Calculated properties

Compound & Space group & System & Theory & Remark & Result \\
\hline
Ba$_4$MgSi$_2$N$_6$ & Fddd & point defect V$_{\mathrm{Ba}}$, Wyckoff position 16g (0.12, 0.12, 0.47) & r2SCAN with HSE06 band edges & further charges may be stable & number of singly occupied orbitals in the -1 charge state 1; number of singly occupied orbitals in the -2 charge state 0.00 \\
YZr$_3$Ir$_2$(010) slab & Pmc2$_1$ & top layer Y, then ZrIr & r²SCAN & - & perpendicular relaxation of the outermost yttrium atoms away from the slab's central plane 0.02 Å \\
Ga0.622Al0.378Sb & F-43m & random alloy & r2SCAN+rVV10 & - & enthalpy of formation -0.21 eV per atom \\
germanium (Ge) & - & Zr hopping between interstitial positions, diamond-cubic, q = +2, unpaired electrons: 2 & RPA+ on HSE06's orbitals & The program warned of gap_may_close & E$_{mig}$ for diffusion in three dimensions 1.66 eV \\
HgInAsSe & R3m & point defect Hg$_{\mathrm{In}}$ & HSE & - & E(-/0) - E$_{VBM}$ 0.02 eV; E$_{CBM}$ - E(-/0) 0.18 eV \\
C14 TaCo2 & P63/mmc & (10-11) surface, ending in Ta over TaCo & r²SCAN & - & work function φ 4.25 eV \\
wurtzite BP & P63mc & interstitial Cu, in the growth that favours it most & r2SCAN with HSE06 band edges & - & E$_{form}$ at the VBM (q = +1) 3.57 eV; E$_{form}$ at the VBM (q = 0) 5.22 eV; E$_{form}$ at the VBM (q = -1) 7.57 eV \\
sinoite (disilicon dinitride oxide) & - & point defect S$_{\mathrm{N}}$, growth conditions most conducive to defect formation & r2SCAN with HSE06 band edges & - & E$_{form}$ at the VBM (q = +1) -0.65 eV; E$_{form}$ at the VBM (q = 0) 4.46 eV; E$_{form}$ at the VBM (q = -1) 8.64 eV; E$_{form}$ at the VBM (q = -2) 14.22 eV; E$_{form}$ at the VBM (q = -3) 19.95 eV \\
KNd$_2$CuS$_4$(130) slab & Cmcm & top layer a half layer of Cu, then K & r²SCAN & - & surface energy γ 0.47 J/m^2 \\
Zn$_4$MnS$_5$(010) slab & Cm & top layer Zn$_4$MnS$_5$, then Zn$_4$MnS$_5$, from the bulk band edges & HSE & - & conduction band minimum below the vacuum level 3.33 eV \\
yttrium oxytungstate (Y$_2$WO$_6$) & P2$_1$2$_1$2$_1$ & (010)-oriented surface, top layer Y, then O, from the bulk band edges & HSE & - & ionization potential 7.99 eV \\
PbFCl-type NdSF(101) slab & - & top layer S, then F & r²SCAN & - & surface energy γ 1.00 J/m^2 \\
monoclinic HfO2 & P21/c & Lu on Hf's site next to Y on Hf's site & HSE & the host may rearrange around Lu_Hf–Y_Hf(+1) & net spin magnetic moment m$_s$ at defect charge +1 1 μB \\
HfTaCr$_4$(100) slab & F$\bar{4}$3m & top layer Hf, then 2 Cr and, on the other side, top layer 2 Cr, then Ta & r²SCAN & - & average surface energy of the two slab faces 3.41 J/m^2; average isotropic surface stress (positive = tensile) 3.5 N/m \\
lanthanum copper oxyselenide (LaCuOSe) & P4/nmm & point defect V$_{\mathrm{Cu}}$ & HSE & - & E(-/0) - E$_{VBM}$ 0.04 eV; E$_{CBM}$ - E(-/0) 2.68 eV \\
potassium tellurate(IV) (K$_2$TeO$_3$) & P$\bar{3}$ & point defect F$_{\mathrm{O}}$, growth conditions most conducive to defect formation & r2SCAN with HSE06 band edges & - & E$_{form}$ at the VBM (q = +1) -1.52 eV; E$_{form}$ at the VBM (q = 0) 1.65 eV; E$_{form}$ at the VBM (q = -1) 4.57 eV \\